Computed values

Ra5HO4 (C2/m)
functional: r²SCAN
imaginary dielectric function ε2 (interband only) at 0.5 eV: 5.2
imaginary dielectric function ε2 (interband only) at 0.75 eV: 3.4
imaginary dielectric function ε2 (interband only) at 1 eV: 1.7
imaginary dielectric function ε2 (interband only) at 1.25 eV: 1.0
imaginary dielectric function ε2 (interband only) at 1.5 eV: 0.58
imaginary dielectric function ε2 (interband only) at 2 eV: 0.16

NaTlCa2Br6 (R3, no. 146)
functional: r2SCAN+rVV10
E_above_hull: 36 meV atom⁻¹
cohesion energy: 3.59 eV per atom
crystallographic density Dx: 4.01 g/cc
formation energy with SOC: -1.886 eV per atom